mTASK predicts that Sn substituting for Al in H6AlO4I (C2/c) (1 in 4) (remark: doubtful) has a computed widest DOS gap near the Fermi level EF of 3.677 eV.
HISS gives cubic CoRh₇Al₈ (Fd3̄m) (far pair) a mean density of states in a window of roughly ±0.4 eV centred on EF of 0.180 states/eV per atom.
r²SCAN gives Ba6Ni2SiO7 (P1) (close pair) a net spin magnetic moment per cell of 6 Bohr magnetons, a largest local magnetic moment (spin contribution) of 1.426 Bohr magnetons and a defect–defect interaction energy (negative if attractive) of -2.026 eV.
PBEsol predicts that monoclinic Na₂ZrSe₃ (010) (C2/m) (17.9 Å film) has an E_vac − E_VBM of 5.7 eV.